Simulation summary

When P on In's site near the interface of Al2O3 on In-terminated InP(001) (0.4 Å into the InP from interface 1, the upper cation-terminated (001) face of InP against Al2O3, at a site bonded to 3 O + 2 P) is calculated with DFT-HSE06 (remark: one site in one model; shallow levels aren't counted; includes a wider rearrangement of the stack; a charge may be bound only by the small cell), the thermodynamically stable charge state for E_F at the InP valence band maximum is 2 e and the q (E_F at InP CBM) is 0.00 e.